## matlockite-type BaFCl in No. 129, shear strain of +1.2% between the [001] and [110] directions
r²SCAN results
static dielectric constant: 8.3

## Al2PtRh in No. 65
PBEsol+DMFT results
largest lasting moment of a d shell in the paramagnet: 0.041 μB
largest instantaneous moment of a d shell: 1.114 μB
mass enhancement of the quasiparticles: 1.039

## Au3ScY2O6 in No. 12
r²SCAN results
remark: without LO-TO splitting
highest zone-center phonon frequency: 664 cm-1

## InAl3N2PAs in No. 25
MACE-MPA-0 (machine-learned potential) results
remark: doubtful: it relaxed to a cell whose proportions differ from the given one's by over 8%
highest zone-centre vibration of the computed cell: 579.3 cm⁻¹
energy of mixing from In4N2PAs and Al4N2PAs in the Pmm2 structure: -3.640 meV/atom

## ordered CdS0.625Te0.375 in No. 156
PET-MAD-S 1.6 (machine-learned potential) results
shear modulus (Hill average): 15.16 GPa
Young's modulus (Hill average): 41.30 GPa
elastic constant C11: 72.31 GPa
elastic constant C12: 41.17 GPa
elastic constant C13: 36.42 GPa
elastic constant C33: 76.93 GPa

## LaSe2 (lanthanum diselenide) in No. 12
r²SCAN results
volume: 29.8 Å³/atom

## HfNbC in No. 156, lattice fixed to that of NbWC
HSE06 results
density of states within about 0.2 eV of the Fermi level: 0.594 states/eV per atom
mean Fermi velocity: 4.253 10⁵ m/s

## MoWO4 in P-421m
PBEsol results
lowest optical phonon at the zone centre (negative if imaginary): 124.3 cm⁻¹

## HfCu2BaS4 in No. 23, +2.4% strain along the [100] axis, no transverse cell relaxation
AM05 results
theoretical band gap: 1.26 eV

## ordered Al0.75In0.25Se in No. 221, under uniaxial strain of -0.8% in the [110] direction
LDA results
remark: doubtful
density of states within about 0.2 eV of the Fermi level: 0.494 states/eV per atom

## Mg3PBr3 in No. 221
LDA results
elastic constant C44: 29.71 GPa
Poisson's ratio (Hill average): 0.231
longitudinal speed of sound in a polycrystal: 5.185 km/s
transverse speed of sound in a polycrystal: 3.066 km/s
elastic Debye temperature: 360.9 K

## GaMg3La4 in No. 166, at 1 GPa
r²SCAN+SOC results
density of states within about 0.2 eV of the Fermi level: 1.013 states/eV per atom